Computed values

r²SCAN+rVV10 run on hydroxylated α-Al2O3(0001) (15.3 μ-OH nm⁻²) after F-for-OH substitution at 10.2 nm⁻², lateral cell area of 1.37 nm² finished: highest occupied state of the slab's upper half relative to the vacuum level = -8.27 eV, local LUMO energy in the slab's upper half (vacuum level as zero) = -0.86 eV
r²SCAN+rVV10 run on HCl-covered rutile SnO2(110) (1.6 HCl/nm², initially bare), lateral cell area of 1.29 nm² (remark: sensitive to the slab's thickness) finished: highest occupied state of the slab's upper half relative to the vacuum level = -7.92 eV, local LUMO energy in the slab's upper half (vacuum level as zero) = -5.78 eV
r²SCAN+rVV10 run on Br-substituted rutile TiO2(110) (initially bare, 5.2 O/nm² replaced, 2 Br per O), lateral cell area of 1.15 nm² (remark: a rebuilt layer, which a real surface needn't reach; sensitive to the slab's thickness) finished: highest occupied state of the slab's upper half relative to the vacuum level = -7.43 eV, local LUMO energy in the slab's upper half (vacuum level as zero) = -5.87 eV
HSE06//r²SCAN+rVV10 run on β-Si3N4(0001) with 6.0 NH2 and 6.0 NH per nm², after replacing 4.0 NH2 per nm² by Br, 1.50 nm² cell finished: highest occupied state of the slab's upper half relative to the vacuum level = -6.51 eV, local LUMO energy in the slab's upper half (vacuum level as zero) = -0.98 eV
HSE06//r²SCAN+rVV10 run on hydroxylated m-HfO2(001) (7.6 bridging OH nm⁻²) after exchange of 0.9 OH nm⁻² for Br, lateral cell area of 1.05 nm² finished: highest occupied state of the slab's upper half relative to the vacuum level = -7.52 eV, local LUMO energy in the slab's upper half (vacuum level as zero) = -2.08 eV
HSE06//r²SCAN+rVV10 run on wurtzite-phase ZnO(0001), hydroxylated at 5.6 bridging OH per nm², with a subsequently adsorbed load of 1.8 HF per nm², lateral cell area of 1.08 nm² (remark: a rebuilt layer, which a real surface needn't reach; the polar slab has an unscreened field) finished: highest occupied state of the slab's upper half relative to the vacuum level = -6.27 eV, local LUMO energy in the slab's upper half (vacuum level as zero) = -3.33 eV
r²SCAN+rVV10 run on a rearranged form of hydroxylated hexagonal La2O3(0001), with OH, after adsorbing 1.7 HF per nm², 1.20 nm² cell (remark: a rebuilt layer, which a real surface needn't reach) finished: highest occupied state of the slab's upper half relative to the vacuum level = -4.98 eV, local LUMO energy in the slab's upper half (vacuum level as zero) = -0.90 eV
r²SCAN+rVV10 run on 4H-SiC(0001), with one OH on each top Si atom, after replacing 1.0 OH per nm² by F, 0.98 nm² cell (remark: on the hexagonally stacked one of this polytype's two terraces; the starting surface has a lower form; this method missed its lab check on level shifts) finished: highest occupied state of the slab's upper half relative to the vacuum level = -6.11 eV, local LUMO energy in the slab's upper half (vacuum level as zero) = -3.11 eV
HSE06//r²SCAN+rVV10 run on H-covered InP(110) at a coverage of 4.1 H atoms/nm², starting from the clean surface, lateral cell area of 1.47 nm² (remark: r2SCAN+rVV10 missed its lab check on level shifts) finished: highest occupied state of the slab's upper half relative to the vacuum level = -5.51 eV, local LUMO energy in the slab's upper half (vacuum level as zero) = -3.56 eV
HSE06//r²SCAN+rVV10 run on fluorinated monoclinic ZrO2(001), with 7.5 bridging F per nm², after adsorbing 0.9 HF per nm², 1.07 nm² cell finished: highest occupied state of the slab's upper half relative to the vacuum level = -9.06 eV, local LUMO energy in the slab's upper half (vacuum level as zero) = -3.44 eV
r²SCAN+rVV10 run on bixbyite In2O3(111) with 3.4 bridging OH nm⁻², after Br substitution of 3.4 OH nm⁻², lateral cell area of 1.78 nm² finished: highest occupied state of the slab's upper half relative to the vacuum level = -7.37 eV, local LUMO energy in the slab's upper half (vacuum level as zero) = -5.46 eV
HSE06//r²SCAN+rVV10 run on Si0.5Ge0.5(100)-(2×1) with its dimer atoms each bearing one H, lateral cell area of 1.23 nm² (remark: one random arrangement of the alloy) finished: highest occupied state of the slab's upper half relative to the vacuum level = -5.24 eV, local LUMO energy in the slab's upper half (vacuum level as zero) = -3.40 eV
r²SCAN+rVV10 run on originally bare MgO(100) in which 2.8 O per nm² were replaced by 2 F apiece, lateral cell area of 1.41 nm² (remark: a rebuilt layer, which a real surface needn't reach) finished: highest occupied state of the slab's upper half relative to the vacuum level = -6.44 eV, local LUMO energy in the slab's upper half (vacuum level as zero) = -1.55 eV
HSE06//r²SCAN+rVV10 run on HF-covered Si(110):H (one H atop each top-layer Si atom, 3.2 adsorbed HF per nm²), lateral cell area of 1.25 nm² (remark: a rebuilt layer, which a real surface needn't reach; r2SCAN+rVV10 missed its lab check on level shifts) finished: highest occupied state of the slab's upper half relative to the vacuum level = -5.52 eV, local LUMO energy in the slab's upper half (vacuum level as zero) = -3.78 eV
r²SCAN+rVV10 run on OH/H2O-terminated GaN(0001) (3:1, one ligand on every top Ga) after HF adsorption at 1.9 nm⁻², lateral cell area of 1.05 nm² (remark: the polar slab has an unscreened field; the starting surface has a lower form) finished: highest occupied state of the slab's upper half relative to the vacuum level = -7.03 eV, local LUMO energy in the slab's upper half (vacuum level as zero) = -3.53 eV
HSE06//r²SCAN+rVV10 run on α-cristobalite SiO2(101) with 4.9 F per nm², after replacing 3.7 O per nm² by 2 F each, 1.63 nm² cell finished: highest occupied state of the slab's upper half relative to the vacuum level = -10.73 eV, local LUMO energy in the slab's upper half (vacuum level as zero) = -2.11 eV
r²SCAN+rVV10 run on initially bare amorphous InGaZnO4, after adsorbing 0.9 HBr per nm², 1.16 nm² cell (remark: one patch of a glass that a learned potential made) finished: highest occupied state of the slab's upper half relative to the vacuum level = -6.96 eV, local LUMO energy in the slab's upper half (vacuum level as zero) = -5.19 eV
HSE06//r²SCAN+rVV10 run on hydroxylated β-Ga2O3(010), with 5.8 terminal OH and 5.8 bridging OH per nm², after replacing 0.7 OH per nm² by F, 1.37 nm² cell finished: highest occupied state of the slab's upper half relative to the vacuum level = -8.04 eV, local LUMO energy in the slab's upper half (vacuum level as zero) = -3.35 eV
r²SCAN+rVV10 run on initially bare AlN(10-10), after adsorbing 6.5 HBr per nm², 0.93 nm² cell finished: highest occupied state of the slab's upper half relative to the vacuum level = -6.21 eV, local LUMO energy in the slab's upper half (vacuum level as zero) = -2.85 eV
r²SCAN+rVV10 run on initially bare bixbyite-type Y2O3(111) after O → 2 Cl exchange at 6.2 O sites per nm², lateral cell area of 1.94 nm² (remark: a rebuilt layer, which a real surface needn't reach) finished: highest occupied state of the slab's upper half relative to the vacuum level = -8.26 eV, local LUMO energy in the slab's upper half (vacuum level as zero) = -3.84 eV